DFT results

crystal  space group  functional  bulk modulus [GPa]
Ca2LiIBr2ClF  P-1, No. 2  r2SCAN+rVV10  17
HfSb2  C2/m, No. 12  r2SCAN meta-GGA  81
SnZn2SiN4  Pna21, No. 33  r2SCAN+rVV10  182
Ga3BAs4  Pmn21, No. 31  r2SCAN meta-GGA  84